With r²SCAN+rVV10, we obtain for layered hexagonal (held flat) GaN with Mg on 16.7% of the cation sites and Ti on 16.7% of the cation sites (clamped to the wurtzite phase's (0001) plane at +2% biaxial strain, one quasi-random Ga32Mg8Ti8N48 cell) (remark: not checked against measurements) an energy relative to the wurtzite film of 266.4 meV per formula unit.